Simulation summary

ordered Ta0.5Nb0.5W1.75Mo0.25 (space group P3m1, no. 156), substitutional Ti impurity at the Nb site (14-fold site), 1/6 substitution by DFT-HSE06 (remark: doubtful) -> density of states within about 0.4 eV of the Fermi level 0.422 states/eV per atom
Mg2RhIn3 (space group Pmma) by r²SCAN+D3(BJ)-ATM -> density of states within about 0.4 eV of the Fermi level 0.314 states/eV per atom
Pt2Cu3Al4 (space group P2/m, no. 10) by r²SCAN+SOC -> density of states within about 0.4 eV of the Fermi level 0.335 states/eV per atom
ZrCo5 (space group F-43m, no. 216), neutral Co-on-Zr antisite defect, supercell of 24 atoms by DFT (LDA) -> density of states within about 0.4 eV of the Fermi level 1.422 states/eV per atom, spin polarisation near the Fermi level -64.98 %, net spin moment of the cell 30.54 μB, largest spin moment on one atom 1.784 μB
Mg14AgIn (space group P4/mmm, no. 123), neutral Mg-site vacancy (site 3 of 5), supercell of 32 atoms by HSEsol -> density of states within about 0.4 eV of the Fermi level 0.385 states/eV per atom
Mo3Se3I (space group R-3, no. 148), neutral Mo self-interstitial, supercell of 28 atoms by OFR2 (remark: doubtful: the average over energy may be far from the value at the Fermi level itself, and can even change the other way) -> density of states within about 0.4 eV of the Fermi level 0.355 states/eV per atom
LaY5Bi6 (space group C2/m, no. 12), substitutional Te impurity at the Bi site (site 2 of 2), 1/18 substitution by DFT-HSE06 (remark: doubtful) -> density of states within about 0.4 eV of the Fermi level 0.142 states/eV per atom
Sc3Co2Ga (space group P4/mmm, no. 123) by rev-vdW-DF2 -> density of states within about 0.4 eV of the Fermi level 0.578 states/eV per atom, spin polarisation near the Fermi level 9.00 %, largest spin moment on one atom 0.479 μB
HfZrPtTe6 (space group P3m1, no. 156) by DFT-r2SCAN -> density of states within about 0.4 eV of the Fermi level 0.236 states/eV per atom
Ca4Au3Zn (space group Pmm2, no. 25) by OFR2 -> density of states within about 0.4 eV of the Fermi level 0.584 states/eV per atom
La3Cu2BiO8 (space group P4mm, no. 99), substitutional Fe impurity at the Cu site (site 1 of 2), 1/4 substitution by DFT-PBEsol -> density of states within about 0.4 eV of the Fermi level 0.141 states/eV per atom, largest spin moment on one atom 2.442 μB
Ti4O5 (space group I4/m, no. 87) by v2-sregTM -> density of states within about 0.4 eV of the Fermi level 0.488 states/eV per atom
IrCuAl2 (space group Cmme, no. 67), neutral Ir-site vacancy, supercell of 32 atoms by DFT-HSE06 -> density of states within about 0.4 eV of the Fermi level 0.157 states/eV per atom
Ir2Rh9Pt (space group P4/mmm, no. 123), neutral H in an interstitial position, supercell of 48 atoms by DFT-HSE06 (remark: doubtful: the result may have an error that comes from the set-up or the analysis) -> density of states within about 0.4 eV of the Fermi level 0.912 states/eV per atom
Ca2PdZn4Si3 (space group P-4m2, no. 115), substitutional Al impurity at the Zn site (site 1 of 3), 1/12 substitution by HSEsol -> density of states within about 0.4 eV of the Fermi level 0.236 states/eV per atom
Si7C5 (space group Pm), neutral C vacancy (site 1 of 5), 48-atom cell by GFN1-xTB (tight binding) -> density of states within about 0.4 eV of the Fermi level 0.248 states/eV per atom